Simulation summary

compound	space group	case	theory	remark	result
anatase-phase TiO2 (space group I41/amd) with 3.12% of the O atoms replaced by F (1.8×10²¹ cm⁻³)	-	non-SOC calculation, ordered array of neutral impurities, host at its undoped r2SCAN lattice constants	DFT (r2SCAN)	not checked against measurements	doped-to-undoped band velocity ratio at the Fermi surface, corrected for supercell band folding 0.95; spectral weight of the band crossing E_F after unfolding 97 %; proportion of the band's wavefunction weight on F sites at E = E_F 0.1 %; pre-doping band weight on the replaced atom at E_F 0.1 %
(0001) face of beta-Si3N4 carrying 6.0 OH sites and 6.0 NH sites per nm²	-	band of the Si-O stretch of O bonded to Hf and Si (one mode per cell) at the reacting site after the step O-H* + Hf(NMe2)4 → O-Hf(NMe2)3* + HNMe2, A_cell = 1.5 nm²	DFT-PBEsol	not checked against measurements; the product may have lower forms	infrared band strength per cell for out-of-plane polarisation 53 km/mol
As_Al near the Al2O3/cation-terminated In0.5Ga0.5As(001) interface	-	3.2 Å into the amorphous Al2O3 from interface 1, the upper cation-terminated (001) face of In0.5Ga0.5As against Al2O3, at a site bonded to 4 O, Fermi level at the VBM of In0.5Ga0.5As, against grey As and fcc Al	HISS	one site in one model; a hybrid's energy for a metal is a doubtful reference; not checked against measurements	E_form(q = +2) 5.91 eV; E_form(q = +1) 7.20 eV
aqueous conversion of [Cu(C4H5NO4)(H2O)2] (square pyramidal, doublet, ligand bound by 1 amine N and 2 carboxyl O) to [Cu(C4H5NO4)(H2O)4] (octahedral, doublet, ligand bound by 1 amine N and 1 carboxyl O)	-	balanced by liquid water; ligand, in any protonation state: L-aspartate	LC-ωPBE-D3(BJ)/SMD//B3LYP-D4 with no outer waters	not checked against measurements	Gibbs energy change under standard-state conditions at 25 °C 7.1 kJ/mol
Ta3B4	Immm	-	DFT-PBEsol	not checked against measurements	specific Sharvin conductance, (111) plane 0.735 ×10¹⁵ S/m²; ⟨G/A⟩ in the ballistic limit, averaged over all plane normals 0.723 ×10¹⁵ S/m²
hydroxylated monoclinic HfO2(-111) slab carrying 2.3 bridging and 2.3 terminal OH groups per square nanometer	-	band of the umbrella of CH3 bonded to S (one mode per cell) at the reacting site after the step OH* + MeSO3H → O3SMe* + H2O, A_cell = 1.3 nm²	r2SCAN+rVV10	not checked against measurements; the product may have lower forms	infrared band strength per cell for out-of-plane polarisation 14 km/mol
EtCp–SiCl2 bond scission in adsorbed cyclo[C(CH2CH3)(SiCl2)CHCHCHCH] on Co/Si-terminated CoSi2(110) (both fragments adsorbed)	-	-	r2SCAN+rVV10//rev-vdW-DF2	not checked against measurements	reaction energy with each species adsorbed separately 0.12 eV
prereaction complex for gas-phase formation of Rh(NH2)2F4 and HF from Rh(NH2)F5 and NH3 by protonolysis	-	doublet state	PW6B95-D3(BJ)//ωB97X-D3(BJ)	not checked against measurements; spin-contaminated	relative enthalpy ΔH at 298 K (isolated reactants taken as zero) -125.3 kJ/mol
interstitial O near the interface of monoclinic HfO2(001) on amorphous SiO2	-	0.3 Å into the monoclinic HfO2 from interface 2, bonded to 2 O at charge +2, bonded to 2 Hf + 1 Si at charge -2	HISS	one site in one model; the defect moves or rebonds away from this site; its depth differs with its charge; the same calculation in HSE06 missed its lab check	disproportionation energy U_eff for 2 D^q → D^(q+1) + D^(q−1), q = +1 1.35 eV; disproportionation energy U_eff for 2 D^q → D^(q+1) + D^(q−1), q = 0 0.92 eV
H interstitial in an amorphous Sn-Zn mixed oxide (Sn:Zn = 1:1 by moles of metal)	-	model 1 (155 atoms/cell), Fermi level at E_C, reservoir ½H2	DD-PBE0	a learned potential made the glass; not checked against measurements	lowest defect formation energy over all sites, charge state +1 -1.02 eV; formation energy at the most stable site in charge state -1 (hydride only at charge -1) 0.51 eV
bare (111)-oriented Rh	-	band of the C-H stretch of CH2 bonded to C and two Rh (the lower in wavenumber of 2 such; one mode per cell) at the reacting site before the step Et* + H* → C2H6 (earlier: C2H6 dissociates at a bond to H), A_cell = 1.0 nm²	DFT-PBEsol	such values missed their lab check in r2SCAN+rVV10	harmonic frequency 2157 cm^-1
Ga-Zn-O in the amorphous phase (Ga:Zn at. ratio 1:1)	-	O atom (bonded to 2 Ga and 1 Zn; 3.34 Å from the defect) at interstitial H (charge -1; as a hydroxyl; nearest metals Zn at 2.2 Å, Zn at 2.5 Å, Ga at 2.7 Å, Ga at 2.8 Å and Ga at 3.0 Å)	DFT (r2SCAN)	not checked against measurements; a learned potential made the glass; metals trap two of the electrons; without the cell's charged background, about 0.2 eV higher per unit of positive charge; with the core hole its sign may differ	O 1s binding energy shift in the initial-state approximation, relative to the O mean in the pristine film -0.70 eV; initial-state contribution to the O 1s binding energy shift, referenced to the same atom with no defect present -0.37 eV